HSE06 predicts that Hg1 Sn1 Te4 Zn2 (C2/m) has a calculated band-gap energy of 0.00 eV.

r2SCAN predicts that InAlGa2P2Bi2 (Amm2) has a calculated density of 5.830 g/cm3, an average nearest-neighbour interatomic distance of 2.524 angstrom, a cell length a of 4.242 angstrom, a unit-cell parameter b of 8.412 angstrom, a unit-cell parameter c of 12.15 angstrom and a mean Ga–neighbor distance (4 nearest neighbors) of 2.575 angstrom.

PBEsol gives Cu3 Ga1 Ti2 (P4/mmm) a lowest optical phonon frequency at Γ (imaginary shown as negative) of 87.55 cm⁻¹.

HSE06 gives Bi1 K2 Na1 (F-43m) a calculated band-gap energy of 0.58 eV.

PBEsol gives ordered In0.5Ga0.5P (P3m1) (external pressure of 1 GPa) a calculated minimum direct band gap of 0.664 eV. As measured, In0.5Ga0.5P (alloy, F-43m) at ambient pressure has a band gap of 1.85 eV (direct).

r2SCAN+rVV10 predicts that PbHgS2 (Amm2) (on the lattice of PbSnS2) (remark: without LO-TO splitting) has a top zone-centre optical mode of 216 cm⁻¹.

PET-MAD-S 1.6 (machine-learned potential) predicts that Sn3Ge2CPb2 (R3m) has a formation energy per atom of 0.48 eV/atom.

vdW-DF3-opt1 predicts that Br2 Cl4 Cs2 Hf1 (C2/m) has a calculated band-gap energy of 3.60 eV.